{"compound": "amorphous InGaZnO4 of low density (5.53 g/cm³)", "system": "O atom (bonded to 3 In and 1 Zn; 2.69 Å from the defect) at an O vacancy (charge 0; the missing O was bonded to 3 In and 1 Ga; nearest metals In at 1.7 Å, Ga at 1.8 Å, In at 2.4 Å, In at 2.6 Å and Zn at 3.3 Å)", "method": "r2SCAN meta-GGA", "remark": "such values missed their lab check; a learned potential made the glass; the sign means little, as η is near 1", "quadrupole coupling C_Q of ¹⁷O [MHz]": -2.53, "field-gradient asymmetry η": 0.92}
{"compound": "amorphous In-Ga-Zn oxide (In:Ga:Zn = 1:3:2)", "system": "O atom (bonded to 1 In and 3 Zn at 1.93 to 2.14 Å), defect-free, quenched sample 3", "method": "HSE06 on r²SCAN geometries", "remark": "such values missed their lab check; a learned potential made the glass", "quadrupole coupling C_Q of ¹⁷O [MHz]": -3.23}
{"compound": "amorphous In-Zn-O with In:Zn = 1:1", "system": "O atom (bonded to 3 In and 1 Zn; 2.92 Å from the defect) at an O vacancy holding one H (charge +1; as H on metal; the missing O was bonded to 3 In and 1 Zn; nearest metals Zn at 2.0 Å, In at 2.2 Å, In at 2.2 Å, In at 2.7 Å and Zn at 3.3 Å)", "method": "LAK on r²SCAN geometries", "remark": "such values missed their lab check; a learned potential made the glass", "quadrupole coupling C_Q of ¹⁷O [MHz]": -2.49}
{"compound": "amorphous In-Ga-Zn oxide (In:Ga:Zn = 3:2:1)", "system": "O atom (bonded to 2 In, 1 Ga and 1 Zn at 1.87 to 2.27 Å), defect-free, quenched sample 2", "method": "LAK on r²SCAN geometries", "remark": "such values missed their lab check; a learned potential made the glass", "quadrupole coupling C_Q of ¹⁷O [MHz]": -1.45}
{"compound": "amorphous In-Ga-Zn oxide (In:Ga:Zn = 5:1:6)", "system": "O atom (bonded to 2 In and 1 Ga; 3.86 Å from the defect) at an O vacancy holding one H (charge -1; as H on metal; the missing O was bonded to 1 In, 1 Ga and 1 Zn; nearest metals Ga at 1.8 Å, Zn at 2.1 Å, In at 2.7 Å, In at 3.0 Å and Zn at 3.0 Å)", "method": "r2SCAN meta-GGA", "remark": "such values missed their lab check; a learned potential made the glass; it may ionize in a larger cell; metals trap two of the electrons, and in HSE06 such forms are almost never as stable as charge +1; includes a lasting rearrangement of the glass", "quadrupole coupling C_Q of ¹⁷O [MHz]": 4.73, "field-gradient asymmetry η": 0.64}
{"compound": "In-Ga-Zn oxide (amorphous, 3:1:1 metal atomic ratio)", "system": "O atom (bonded to 2 In and 1 Zn; 3.21 Å from the defect) at an O vacancy (charge +2; the missing O was bonded to 3 In; nearest metals In at 2.6 Å, In at 2.6 Å, In at 2.7 Å, In at 3.1 Å and In at 3.5 Å)", "method": "r2SCAN meta-GGA", "remark": "such values missed their lab check; a learned potential made the glass", "quadrupole coupling C_Q of ¹⁷O [MHz]": 4.20, "field-gradient asymmetry η": 0.32}
{"compound": "amorphous Ga-Zn oxide (Ga:Zn = 1:2)", "system": "O atom (bonded to 4 Zn at 1.94 to 2.13 Å), defect-free, quenched sample 1", "method": "r²SCAN with semicore states", "remark": "such values missed their lab check; a learned potential made the glass", "quadrupole coupling C_Q of ¹⁷O [MHz]": 3.80}
{"compound": "amorphous In-Ga-Zn oxide (In:Ga:Zn = 1:3:6)", "system": "O atom (bonded to 2 Ga and 1 Zn; 3.20 Å from the defect) at interstitial H (charge -1; as H on metal; nearest metals Ga at 1.6 Å, In at 2.4 Å, Zn at 2.9 Å, Ga at 2.9 Å and Ga at 3.0 Å)", "method": "LAK on r²SCAN geometries", "remark": "such values missed their lab check; a learned potential made the glass; usually not the lowest form at this charge", "quadrupole coupling C_Q of ¹⁷O [MHz]": 4.63}
{"compound": "glassy In2O3", "system": "O atom (bonded to 4 In at 2.14 to 2.51 Å), defect-free, quenched sample 2", "method": "r²SCAN with semicore states", "remark": "such values missed their lab check; a learned potential made the glass", "quadrupole coupling C_Q of ¹⁷O [MHz]": 3.10}
{"compound": "In-Ga-Zn oxide (amorphous, 10:1:1 metal atomic ratio)", "system": "O atom (bonded to 3 In and 1 Zn; 2.55 Å from the defect) at interstitial H (charge -1; as H on metal; nearest metals In at 1.9 Å, In at 1.9 Å, In at 2.4 Å, Zn at 2.7 Å and In at 3.0 Å)", "method": "r2SCAN meta-GGA", "remark": "such values missed their lab check; a learned potential made the glass; usually not the lowest form at this charge", "quadrupole coupling C_Q of ¹⁷O [MHz]": 2.15, "field-gradient asymmetry η": 0.64}
{"compound": "amorphous In-Ga oxide (In:Ga = 1:1)", "system": "O atom (bonded to 1 In and 2 Ga at 1.86 to 2.14 Å), defect-free, quenched sample 1", "method": "r2SCAN meta-GGA", "remark": "such values missed their lab check; a learned potential made the glass", "quadrupole coupling C_Q of ¹⁷O [MHz]": 4.45, "field-gradient asymmetry η": 0.28}
{"compound": "amorphous In-Ga-O with In:Ga = 3:1", "system": "O atom (bonded to 3 In; 2.55 Å from the defect) at an O vacancy holding one H (charge -1; as H on metal; the missing O was bonded to 3 In and 1 Ga; nearest metals Ga at 1.3 Å, In at 1.7 Å, In at 2.6 Å, In at 2.6 Å and In at 3.7 Å)", "method": "HSE06 on r²SCAN geometries", "remark": "such values missed their lab check; a learned potential made the glass; metals trap two of the electrons, and in HSE06 such forms are almost never as stable as charge +1", "quadrupole coupling C_Q of ¹⁷O [MHz]": 6.14}
{"compound": "amorphous In-Zn oxide (In:Zn = 1:2)", "system": "O atom (bonded to 1 In and 3 Zn at 1.93 to 2.14 Å), defect-free, quenched sample 1", "method": "LAK on r²SCAN geometries", "remark": "such values missed their lab check; a learned potential made the glass", "quadrupole coupling C_Q of ¹⁷O [MHz]": -4.05}
{"compound": "In-Ga-Zn oxide (amorphous, 1:1:2 metal atomic ratio)", "system": "O atom (bonded to 2 In and 1 Zn; to 3 In and 1 Zn without the defect; 2.30 Å from the defect) at an O vacancy (charge +2; the missing O was bonded to 2 In and 2 Zn; nearest metals Zn at 2.0 Å, In at 2.4 Å, In at 2.4 Å, Zn at 3.0 Å and Ga at 3.4 Å)", "method": "LAK on r²SCAN geometries", "remark": "such values missed their lab check; a learned potential made the glass; includes a lasting rearrangement of the glass", "quadrupole coupling C_Q of ¹⁷O [MHz]": 5.86}
{"compound": "In-Ga-Zn oxide (amorphous, 2:1:1 metal atomic ratio)", "system": "O atom (bonded to 1 In, 1 Ga and 1 Zn; to 1 In, 1 Ga and 2 Zn without the defect; 2.65 Å from the defect) at an O vacancy holding two H (charge 0; as two H on metals; the missing O was bonded to 1 In, 1 Ga and 1 Zn; nearest metals Zn at 1.5 Å, Ga at 2.0 Å, In at 2.2 Å, Ga at 2.8 Å and Zn at 3.7 Å)", "method": "HSE06 on r²SCAN geometries", "remark": "such values missed their lab check; a learned potential made the glass", "quadrupole coupling C_Q of ¹⁷O [MHz]": 4.32}
{"compound": "In-Ga-Zn oxide (amorphous, 1:2:1 metal atomic ratio)", "system": "O atom (bonded to 2 Ga and 1 Zn; 3.83 Å from the defect) at interstitial H (charge +1; as a hydroxyl; nearest metals Ga at 2.3 Å, Zn at 2.4 Å, Ga at 2.5 Å, Zn at 2.7 Å and Ga at 2.9 Å)", "method": "r2SCAN meta-GGA", "remark": "such values missed their lab check; a learned potential made the glass; the sign means little, as η is near 1", "quadrupole coupling C_Q of ¹⁷O [MHz]": 2.46, "field-gradient asymmetry η": 0.91}
{"compound": "amorphous Ga-Zn oxide (Ga:Zn = 2:1)", "system": "O atom (bonded to 2 Ga and 1 Zn; 3.89 Å from the defect) at interstitial H (charge +1; as a hydroxyl; nearest metals Ga at 2.2 Å, Ga at 2.3 Å, Ga at 2.6 Å, Ga at 2.8 Å and Ga at 3.4 Å)", "method": "LAK on r²SCAN geometries", "remark": "such values missed their lab check; a learned potential made the glass", "quadrupole coupling C_Q of ¹⁷O [MHz]": 4.15}
{"compound": "glassy Ga2O3", "system": "O atom (bonded to 3 Ga at 1.84 to 1.89 Å), defect-free, quenched sample 3", "method": "HSE06 on r²SCAN geometries", "remark": "such values missed their lab check; a learned potential made the glass", "quadrupole coupling C_Q of ¹⁷O [MHz]": 4.97}
{"compound": "amorphous Ga-Zn-O with Ga:Zn = 5:1", "system": "O atom (bonded to 2 Ga and 1 Zn; 2.99 Å from the defect) at interstitial H (charge -1; as a hydroxyl; nearest metals Ga at 2.3 Å, Zn at 2.4 Å, Ga at 2.5 Å, Ga at 2.6 Å and Ga at 2.7 Å)", "method": "HSE06 on r²SCAN geometries", "remark": "such values missed their lab check; a learned potential made the glass; metals trap two of the electrons, and in HSE06 such forms are almost never as stable as charge +1; includes a lasting rearrangement of the glass", "quadrupole coupling C_Q of ¹⁷O [MHz]": 5.42}
{"compound": "In-Ga-Zn oxide (amorphous, 2:1:2 metal atomic ratio)", "system": "O atom (bonded to 1 In, 2 Ga and 1 Zn; 3.90 Å from the defect) at an O vacancy (charge +2; the missing O was bonded to 2 In, 1 Ga and 1 Zn; nearest metals Zn at 2.0 Å, Ga at 2.4 Å, In at 2.4 Å, In at 2.4 Å and Zn at 3.2 Å)", "method": "LAK on r²SCAN geometries", "remark": "such values missed their lab check; a learned potential made the glass; includes a lasting rearrangement of the glass; the sign means little, as η is near 1", "quadrupole coupling C_Q of ¹⁷O [MHz]": 2.75}
{"compound": "In-Ga-Zn oxide (amorphous, 5:1:3 metal atomic ratio)", "system": "O atom (bonded to 3 In; 3.02 Å from the defect) at an O vacancy (charge +2; the missing O was bonded to 2 In and 2 Zn; nearest metals Zn at 2.3 Å, In at 2.6 Å, Zn at 2.8 Å, In at 2.8 Å and Ga at 3.1 Å)", "method": "HSE06 on r²SCAN geometries", "remark": "such values missed their lab check; a learned potential made the glass; includes a lasting rearrangement of the glass", "quadrupole coupling C_Q of ¹⁷O [MHz]": 4.52}
{"compound": "In-Ga-Zn oxide (amorphous, 3:1:2 metal atomic ratio)", "system": "O atom (bonded to 3 In and 1 Zn; 3.83 Å from the defect) at an O vacancy (charge +2; the missing O was bonded to 2 In and 1 Ga; nearest metals In at 2.3 Å, In at 2.4 Å, Ga at 2.6 Å, Zn at 3.4 Å and Ga at 3.5 Å)", "method": "LAK on r²SCAN geometries", "remark": "such values missed their lab check; a learned potential made the glass", "quadrupole coupling C_Q of ¹⁷O [MHz]": 1.21}
{"compound": "amorphous Ga-Zn oxide (Ga:Zn = 1:5)", "system": "O atom (bonded to 1 Ga and 2 Zn; 1.76 Å from the defect) at interstitial H (charge +1; as a hydroxyl; nearest metals Zn at 2.3 Å, Zn at 2.4 Å, Zn at 2.5 Å, Zn at 2.7 Å and Zn at 3.0 Å)", "method": "HSE06 on r²SCAN geometries", "remark": "such values missed their lab check; a learned potential made the glass", "quadrupole coupling C_Q of ¹⁷O [MHz]": -4.11}